Calculated properties

| compound | space group | method | remark | formation energy from the elements [eV per atom] |
|---|---|---|---|---|
| MoHf | Cmmm, #65 | rev-vdW-DF2 | doubtful: it includes the strain energy of another functional's geometry | 0.06 |